## rhombohedral Al1 Ga1 In1 S6 Sc1 (space group R3, #146), -1% biaxial strain in the (11-20) plane
PET-OMAD-S+D3(BJ) (machine-learned potential) results
strain energy: 1.743 meV atom⁻¹
mean biaxial stress (tension positive): -1.476 GPa

## trigonal Cr3 O1 (space group P-31c, #163), +2.4% uniaxial strain along [0001], other dimensions held
DFT (PBEsol) results
calculated Eg: 0.00 eV

## LiAgSe (space group P21), +1.5% biaxial strain in the (001) plane, other dimensions held
PET-OMat-S+D3(BJ) (machine-learned potential) results
remark: doubtful
strain energy: 3.033 meV atom⁻¹
mean biaxial stress (tension positive): 1.704 GPa

## monoclinic arsenic triselenide (space group C2/m, #12), +2% biaxial strain in the (100) plane
PBE+D3(BJ) results
lowest ω_opt(Γ) (< 0 if imaginary): 49.00 1/cm

## MnCo2NiB2 (space group Cm)
BLYP results
net magnetization: 0.55 Bohr magnetons per atom

## orthorhombic Hf1 N3 Zr2 (space group Immm, #71)
PET-OMat-S (machine-learned potential) results
remark: without LO-TO splitting
highest Γ-point phonon frequency: 487 1/cm

## orthorhombic C3 Pb2 Sn1 (space group Imm2, #44)
DFT (PBEsol) results
V/N: 17.5 Å³/atom

## rhombohedral C2 Sc1 Ta1 (space group R-3m, #166), +1.6% biaxial strain in the (0001) plane
DFT (r2SCAN) results
average DOS within approximately ±0.2 eV of the Fermi level: 0.130 states/eV per atom
strain energy: 10.32 meV atom⁻¹
mean biaxial stress (tension positive): 8.523 GPa

## Mg2Pb2TeSe3 (space group R3m)
PBE0 results
calculated Eg: 2.29 eV

## rhombohedral ordered AlP0.5As0.5 (space group R3m, #160)
HSE06+D3(BJ) results
calculated minimum direct band gap: 2.984 eV

## trigonal Ga4 S1 Se1 Te2 (space group P3m1, #156)
r2SCAN+D3(BJ) results
hole eff. mass (directional harmonic avg.): 0.212 m_e

## trigonal Ga3 In1 N6 Sc2 (space group P31m, #157)
PET-OMat-S (machine-learned potential) results
E_form: -0.75 eV per atom

## rhombohedral Ge1 Sb2 Se4 (space group R-3m, #166)
revPBE+D3(BJ) results
remark: doubtful
average DOS within approximately ±0.2 eV of the Fermi level: 0.354 states/eV per atom

## Ti2SiGe (space group C2/m)
DFT (r2SCAN) results
shortest center-to-vertex distance in the Si coordination polyhedron: 2.623 Å
longest Si bond length in the first coordination shell: 2.909 Å

## rhombohedral Au1 Li1 O6 Ta2 (space group R3, #146), on the lattice of LiAgTa2O6
DFT (PBE) results
calculated Eg: 1.43 eV

## trigonal ordered Ge0.5Sn0.5Se2 (space group P-3m1, #164)
DFT-LDA results
calculated Eg: 0.00 eV

## hexagonal Al2 Cu1 O4 Tl1 (space group P-6m2, #187)
SevenNet-l3i5 (machine-learned potential) results
remark: without LO-TO splitting
highest Γ-point phonon frequency: 758 1/cm

## cubic perovskite SrCoO3 (space group Pm-3m), spins alternating (001) planes
AM05 results
calculated Eg: 0.00 eV

## monoclinic Al1 O6 Sc2 Y1 (space group Cm, #8)
DFT (PBEsol) results
V/N: 11.9 Å³/atom

## SnSeTe (space group P3m1)
PET-OMat-S (machine-learned potential) results
remark: doubtful: it includes the strain energy of another functional's geometry
E_form: -0.17 eV per atom

## trigonal ordered Cd0.5Zn0.5S (space group P3m1, #156), +3% biaxial strain in the (10-10) plane, other dimensions held
vdW-DF-C09 results
hole eff. mass (directional harmonic avg.): 0.401 m_e
strain energy: 18.31 meV atom⁻¹
mean biaxial stress (tension positive): 4.108 GPa

## monoclinic Ge2 O6 Ti1 (space group C2, #5), +2.25% biaxial strain in the (001) plane
WC results
strain energy: 2.131 meV atom⁻¹
mean biaxial stress (tension positive): 1.022 GPa

## HfZr2TiO8 (space group I-42m), -1% biaxial strain in the (110) plane
DFT (PBEsol) results
V/N: 10.8 Å³/atom

## monoclinic Li1 O4 V2 (space group P2_1/m, #11)
PBE+rVV10L results
net magnetization: 0.43 Bohr magnetons per atom

## monoclinic Ge1 Ir1 Pt1 Si1 (space group P2_1/m, #11), -4.5% uniaxial strain along [010]
RPBE results
average DOS within approximately ±0.2 eV of the Fermi level: 0.214 states/eV per atom

## monoclinic Ge1 Hf2 O8 Si1 (space group P2/m, #10)
SevenNet-0 (machine-learned potential) results
remark: without LO-TO splitting
highest Γ-point phonon frequency: 851 1/cm

## tetragonal germanium diselenide (space group I-42d, #122)
DFT (PBEsol) results
lowest ω_opt(Γ) (< 0 if imaginary): 42.05 1/cm

## orthorhombic O3 Pb1 Ru1 (space group Imma, #74)
DFT (PBEsol) results
average DOS within approximately ±0.4 eV of the Fermi level: 0.675 states/eV per atom
spin polarisation near the Fermi level: -14.48 %
maximum spin magnetic moment on a single atom: 0.527 μB

## rhombohedral F1 Mn2 P1 (space group R-3m, #166)
DFT (PBE) results
conduction-band effective mass: 0.84 m_e

## tetragonal Eu1 F2 S2 Zr1 (space group P4mm, #99)
DFT (PBEsol) results
V/N: 15.4 Å³/atom

## rhombohedral Ni3 Ru2 Si8 Ta2 (space group R3m, #160), +1.5% biaxial strain in the (0001) plane, other dimensions held
DFT (PBEsol) results
average DOS within approximately ±0.4 eV of the Fermi level: 0.484 states/eV per atom
strain energy: 6.509 meV atom⁻¹
mean biaxial stress (tension positive): 4.696 GPa

## tetragonal As3 Se1 Zr2 (space group P4mm, #99)
PET-MAD-S 1.6 (machine-learned potential) results
E_form: -1.09 eV per atom